Crystal & Space group & System & Method & Remark & Result \\
\hline
CuNi2Ru & P-6m2 & under biaxial strain of +1% in the (11-20) plane, other dimensions fixed & r²SCAN & without LO-TO splitting & highest phonon wavenumber at q = 0 (without LO–TO splitting) 267 1/cm \\
B3NP2 & Imm2 & - & HSE & - & calculated band gap E_g 1.46 eV \\
AgPtCd2 & Pmmm & - & MS-PBEl & - & V/N 17.7 Å³/atom \\
TaNb2N3 & P63mc & - & GGA-PBEsol & - & enthalpy of formation -0.88 eV per atom \\
Ge5SSe2Te2 & R3m & - & r²SCAN & without LO-TO splitting & highest phonon wavenumber at q = 0 (without LO–TO splitting) 242 1/cm \\
Hg2MgSe3 & P6_3mc & - & GGA-PBEsol & - & V/N 28.0 Å³/atom \\
BaC2N2Se2 & C2/c & - & GW (G0W0 from r2SCAN) & - & calculated band gap E_g 5.90 eV \\
SnY2Se4 & C2/m & - & MACE-MPA-0 (machine-learned potential) & without LO-TO splitting & highest phonon wavenumber at q = 0 (without LO–TO splitting) 196 1/cm \\